DFT results

According to GGA-PBEsol, the (11-20) surface of SrMgPt2Si2 (P-3m1) (8.5 Å film) (remark: doubtful) has an electronic DOS in a window of about ±0.2 eV centered on the Fermi energy of 0.269 states/eV per atom.
At the HISS level, the AlTa (101̄0) surface (#194) (thickness t = 12.6 Å) shows a calculated E_g of 0.00 eV. As measured, bulk AlTa (phase not stated) has a band gap of 0 eV (metallic, no gap).